Simulation summary

| compound | space group | system | functional | result |
|---|---|---|---|---|
| GdMg$_2$Ag | Fm$\bar{3}$m, no. 225 | - | r²SCAN | d ln M/d ln V 0.18; hydrostatic bulk modulus 49.7 GPa |
| thortveitite-type Ca2As2O7 | C2/m | - | r²SCAN | EFG V$_{zz}$ (Ca) 2.30 ×10²¹ V/m²; quadrupole asymmetry parameter for calcium 0.51; absolute value of the nuclear quadrupole coupling constant of calcium 2.27 MHz; highest nuclear quadrupole resonance frequency of calcium 0.474 MHz; EFG V$_{zz}$ (As) 16.2 ×10²¹ V/m²; quadrupole asymmetry parameter for arsenic 0.06 |
| Pr$_2$Mo$_2$C$_3$ | P2$_1$/c, no. 14 | - | r²SCAN | elastic tensor component C$_{11}$ 255 GPa; elastic tensor component C$_{12}$ 121 GPa; elastic tensor component C$_{13}$ 102 GPa; elastic tensor component C$_{22}$ 238 GPa; elastic tensor component C$_{23}$ 107 GPa; elastic tensor component C$_{33}$ 229 GPa |
| Sc$_2$Hf$_2$Ag | I4/mmm, no. 139 | - | r²SCAN | atomic volume 22 Å3/atom |
| Cs$_3$Ag$_2$PdF$_9$ | P$\bar{3}$m1, no. 164 | - | r²SCAN shifted to the HSE06 gap | n$_∞$ 3.38; high-frequency relative permittivity 11.4; n(589 nm) 0.59; static electronic birefringence 0.075; 589 nm birefringence 0.168; energy at which direct absorption first reaches 1 per micrometre 0.64 eV |
| Ca$_2$PdCu | P2$_1$/m, no. 11 | - | r²SCAN | average net Bader charge per Ca atom 1.33 e; average net Bader charge per Pd atom -1.64 e; average net Bader charge per Cu atom -1.03 e |
| Mg$_{14}$ZnBi | P$\bar{6}$m2, no. 187 | - | r²SCAN | unscreened Drude ħω_p 4.86 eV; minimum principal-axis bare plasma energy ħω_p,min 4.61 eV; lowest plasmon energy 11.27 eV; plasmonic quality factor −ε$_1$/ε$_2$ at 633 nm 1.9; fraction of incident sunlight absorbed by an opaque specimen 15 %; T$_{vis}$ of a 10 nm film 18 % |
| C$_{16}$H$_{12}$F$_5$NO$_2$ | P2$_1$, no. 4 | - | r²SCAN+rVV10 | electron effective mass for density of states calculations 12 m₀; effective density of states for electrons at T = 300 K 1.1e+21 per cm³; E$_{CB2}$ − E$_{CB1}$ 0.00 eV; effective hole mass 12 m₀; density-of-states mass m$_d$* for holes 8.0 m₀; effective valence band density of states (300 K) 5.7e+20 per cm³ |
| Ca$_3$Pt$_8$In | R3m, no. 160 | - | r²SCAN | spectral position of the reflectivity minimum 440 nm; R at the reflectance dip 53 % |
| magnesium sulfite (MgSO$_3$) | P2$_1$/c, no. 14 | - | r²SCAN + SOC | valence-band spin splitting 0.00 meV; valence-band spin-splitting coefficient α 0.00 eV Å; energy separation of the spin-split conduction bands 0.00 meV; spin-splitting coefficient α for conduction electrons 0.00 eV Å |
| La$_4$Pt$_2$Au$_5$ | P2/m, no. 10 | - | r²SCAN | ⟨V$_{Bader}$⟩(La) 21.3 Å³; ⟨V$_{Bader}$⟩(Pt) 24.4 Å³; ⟨V$_{Bader}$⟩(Au) 27.6 Å³ |
| Na3Eu(PO4)2 | C2/m | 151Eu Mössbauer spectrum | r²SCAN | Eu IS vs. EuF$_3$ 0.4 mm/s |